First-principles data

When the (010) surface of Fe4Co3PtNi2 (Amm2) (5.4 Å film) is calculated with PBEsol, the net magnetization is 1.8 μB/atom. We ran PBEsol on Hf3Pd2Al7 (C2/m) (remark: doubtful: it relaxed to a cell whose proportions differ from the given one's by over 8%) and found that its DOS within ~0.4 eV of EF is 0.301 states/eV per atom. When MgNi2Sc3 (P4/mmm) is calculated with MVS, the DOS within ~0.2 eV of EF is 0.636 states/eV per atom. We ran HSE06+D3 on a free-standing 2D crystal of Br3Sc (R-3) (number of layers: 3) (remark: doubtful: the cell may not be fully relaxed) and found that its electron affinity χ is 3.7 eV. When S2Se3TeTi3 (Cm) is calculated with HSE06+D3(BJ), the DOS within ~0.4 eV of EF is 0.183 states/eV per atom. When the (100) surface of Cd3Se4Sn (I-42m) (12.5 Å thin film) is calculated with HSE06, the calculated band gap is 1.2 eV. We ran PBEsol on C49 Ge2Hf and found that its formation energy per atom is -0.6 eV/atom. We ran PBEsol on indium at the zinc position in Ag5SbZn (P4/mmm) (12.5% In substitution) (remark: doubtful) and found that its DOS within ~0.4 eV of EF is 0.339 states/eV per atom. We ran HSE06 on CdHg2SeTe2 (Cmc21) and found that its calculated band gap is 0.5 eV. We ran HSE06 on the (110) surface of AlPtRuTi (P4mm) (11.1 Å thin film) and found that its calculated band gap is 0.0 eV. We ran BLYP on Ir2O8RuTi (Imm2) and found that its formation energy per atom is -1.6 eV/atom. When the (110) surface of CdTe2Zn (Pmc21) (7.7 Å thin film) is calculated with HSE06, the calculated Eg^dir is 2.364 eV. When BaCa4P2Sb2Sr (I4mm) is calculated with LAK, the formation energy per atom is -1.1 eV/atom. We ran HSE06 on the (100) surface of Zr6PtPd (I4/mmm) (11.7 Å film) and found that its DOS within ~0.2 eV of EF is 0.751 states/eV per atom. When a neutral phosphorus vacancy (site 7 of 8) in Mo2NbP4Ta (P3m1) (supercell of 48 atoms) is calculated with MS0, the DOS within ~0.4 eV of EF is 0.454 states/eV per atom. We ran r2SCAN+SOC on the (110) surface of Ca2Ag (Pnma) (3.5 Å film) (remark: doubtful) and found that its DOS within ~0.2 eV of EF is 0.761 states/eV per atom. When the (11-20) surface of ZnGeN2 (R3m) (6.4 Å film) is calculated with PBEsol, the ionization potential (IP) is 5.7 eV. We ran AM05 on the (11-20) surface of LuNaSe2 (R-3m) (10.0 Å thin film) and found that its electron affinity χ is 2.7 eV. When NbS3SeSn (Ima2) is calculated with r2SCAN, the formation energy per atom is -0.8 eV/atom. We ran optB88-vdW on the (101) surface of GaRuSr (P4/nmm) (3.8 Å thin film) and found that its DOS within ~0.2 eV of EF is 0.534 states/eV per atom. We ran PBEsol on the (001) surface of GdS2 (P21/c) (15.5 Å thin film) and found that its surface energy σ is 0.9 J/m^2. We ran HSE06 on the (001) surface of GeSi5 (P21/m) (H-terminated 9.5 Å slab) and found that its calculated band gap is 1.7 eV. We ran r2SCAN on the (100) surface of Ca2Zn3 (Immm) (6.6 Å film) and found that its DOS within ~0.2 eV of EF is 0.616 states/eV per atom. We ran r2SCAN+rVV10 on iron at the molybdenum position (site 3 of 3) in Mo3S6Te2W (P3m1) (16.7% Fe substitution) and found that its net magnetic moment of the simulation cell (spin only) is 2.041 μ_B and its highest spin moment of any atom is 2.409 μ_B.